{"formula": "a 3-atom Sb cluster on TiN(111), with a full layer of NH in the places of the next N", "case": "lowest heaped or upright form", "xc": "r²SCAN+rVV10", "remark": "an idealized termination", "d_min(N_surf) [Å]": 2.21, "cluster net charge from Bader analysis [e]": 0.09, "sum of the Hirshfeld spin moments of the cluster atoms [μ_B]": 0.6, "adhesion energy of the cluster to the support, without cluster relaxation energy (positive = attractive) [eV]": 0.97}